| formula | symmetry | functional | result |
|---|---|---|---|
| Co2IrO4 | C2221 | r²SCAN+U | magnetization M 0.14 μB per atom |
| CaSc5V3 | P4/nmm | r2SCAN | maximum local moment m_max 1.86 Bohr magnetons; μ0M 0.00 T; absolute DOS spin polarization at EF 0.00 % |